Task: estimate the r2SCAN meta-GGA result for HfTiMoCu in F-43m, cubic.
Answer: unscreened free-carrier plasma energy ħω_p 4.50 eV, lowest plasmon energy 14.79 eV, plasmonic figure of merit −ε′/ε″ at 633 nm 0.14, solar absorptivity of the opaque material 38 %, luminous transmittance T_lum for a 10 nm thin film 21 % and interband ε_2 averaged over 800–2500 nm 52